First-principles data

Compound, Space group, System, Theory, Result, measured
macedonite (PbTiO3), -, "neutral Ti vacancy (VTi), 30-atom supercell", PBEsol, mean outward shift of the defect site's first shell of neighbours 0.194 Å; largest shift of a host atom 1.060 Å, -
NbMo2, No. 69, "Ta substitutional on Nb (TaNb), Ta doping level: 12.5%", PBE, lattice constant a 3.204 Å; lattice constant b 4.556 Å; lattice constant c 13.55 Å; mean distance from the doped site to its 8 nearest neighbours 2.797 Å; change in volume per atom 0.111 %, -
3C-Ag, -, "(111) surface plane, film thickness 16.4 Å", r²SCAN+SOC, surface energy 0.92 J/m2, Ag (Fm-3m): mean surface energy 1.14 J/m² (crystal-vapor)
corundum-type Ti2O3, No. 167, -, RPBE, energy of formation -2.78 eV/atom, "formation enthalpy -1520.9 kJ/mol (β, 298 K)"